{"compound": "Ba2GaSnN (barium gallium tin nitride)", "space_group": "P2_1/m", "method": "r²SCAN+rVV10", "volume [Å³/atom]": 29}
{"compound": "KBaNbSe4 (potassium barium niobium selenide)", "space_group": "P2_1/m", "system": "no spin", "method": "GGA-PBE", "volume [Å³/atom]": 36}
{"compound": "TaOF3", "space_group": "P-1", "method": "r²SCAN+rVV10", "volume [Å³/atom]": 13}
{"compound": "Rb8(O2)Br6", "space_group": "I4/mmm", "method": "r²SCAN+rVV10", "volume [Å³/atom]": 39}
{"compound": "YRhAl intermetallic", "space_group": "Pnma", "method": "r²SCAN", "volume [Å³/atom]": 19}
{"compound": "LuHf2TaO8 (lutetium hafnium tantalum oxide)", "space_group": "C2", "method": "r²SCAN", "volume [Å³/atom]": 11}
{"compound": "K2PdBi2 intermetallic", "space_group": "Cmmm", "method": "r²SCAN", "volume [Å³/atom]": 33}
{"compound": "Rb2TcOF4", "space_group": "P4/mmm", "method": "r²SCAN", "volume [Å³/atom]": 19}